[PBE0-D3(BJ)//ωB97X-D3(BJ)] the reactant complex of the gas-phase oxidative addition Ru(tmm)(CO)2 + Cl2 → Ru(tmm)Cl2(CO)2, singlet; tmm: trimethylenemethane (remark: not checked against measurements): enthalpy at 298 K relative to the separated reactants = -74.3 kJ/mol
[r2SCAN] beta-Ga2O3 in C2/m, Al on Ga's site next to Zn on Ga's site, charge -1, on the Ga site with 6 O at 1.94 to 2.07 Å (remark: such values missed their lab check): initial-state O 1s binding-energy shift from the perfect crystal (one atom 3.2 Å from the defect's centre) = -0.50 eV, initial-state O 1s binding-energy shift from the perfect crystal (one atom 3.3 Å from the defect's centre) = -0.40 eV, initial-state O 1s binding-energy shift from the perfect crystal (one atom 3.4 Å from the defect's centre) = -0.79 eV, initial-state O 1s binding-energy shift from the perfect crystal (one atom 3.5 Å from the defect's centre) = -0.73 eV